Calculated properties

PBEsol at r²SCAN's lattice run on zinc-blende AlAs (space group F-43m), C on As's site next to O on As's site, charge 0, Cs symmetry (remark: further local modes may be missing) finished: minimum C-Al bond distance at the defect in the 64-site cell with one k-point = 1.960 Å, ⟨d(O–Al)⟩ (defect O, 3 neighbors, 64-site cell, 1 k-point) = 1.931 Å